r2SCAN+rVV10 gives the reaction Ge-Ge + HF → Ge-F + H-Ge of one molecule with one Ge-Ge bond in amorphous GeSe (at one 2.5 Å bond picked for a low product, with the attacked Ge bonded to 3 Se and 1 Ge, and the leaving Ge to 4 Ge at angles of 82°, 107° and 112° to the bond, in the product) (remark: a learned potential made the glass) a Ge–Ge distance between the attacked center and the leaving atom of 3.68 angstrom, a Ge–F_mol distance at the attacked Ge of 1.76 angstrom, a separation of the migrating hydrogen from the molecule-derived fluorine of 4.48 angstrom and a Ge(leaving)–H(transferred) distance of 1.55 angstrom.